Computed values

## reaction Ni(CH2CHCH2)(Cp)* → Ni(CH2CCH2)(Cp)* + H* on Si-terminated NiSi2(111) precovered with 5.2 I per nm², 1.15 nm² cell
r2SCAN+rVV10//rev-vdW-DF2 results
remark: the same calculation in rev-vdW-DF2 missed its lab check on clean surfaces' barriers
barrier height from the adsorbed reactant to the transition state: 1.00 eV

## the reaction HCOOH* → HCO* + OH* on Mo(321) precovered with 6.3 Br per nm², 1.11 nm² cell
rev-vdW-DF2 results
dTS(C-O), breaking bond: 1.69 Å
modulus of the imaginary harmonic frequency of the transition structure on a rigid slab: 251 cm⁻¹
net Bader charge of the adsorbate at the transition state: -1.11 e
zero-point energy contribution to the forward activation barrier: -0.02 eV